Simulation summary

With r2SCAN, we obtain for Mg segregated at the Σ5 (210)[001] symmetric tilt grain boundary in fcc Ir (solute concentration at the boundary of 1 atom/0.83 nm²) (remark: this method missed its lab check) a solute binding energy at the most stable site relative to a substitutional site in bulk Ir, negative if bound of -0.52 eV.